Calculated properties

Compound & System & Theory & Remark & Bond dissociation energy at 0 K [eV] \\
\hline
gas-phase SO(OH) fragmenting into S(OH) and atomic oxygen & - & PBE0-D3(BJ)//ωB97X-D3(BJ) & not checked against measurements & 4.96 \\
the gas-phase dissociation Nb(OEt)5 → Nb(OEt)4 + OEt & - & r2SCAN-D4//ωB97X-D3(BJ) & not checked against measurements; a structure keeps a stray imaginary mode & 3.84 \\
gas-phase dissociation Zr(CH2tBu)Cl3 → Zr(CH2tBu)Cl2 + Cl & - & B2GP-PLYP-D3(BJ)//ωB97X-D3(BJ) & not checked against measurements & 5.18 \\
the gas-phase dissociation Htfac → CH3C(O)CHC(CF2)OH + F & parent molecule: trifluoroacetylacetone (enol) & ωB97M-V//ωB97X-D3(BJ) & not checked against measurements & 4.91 \\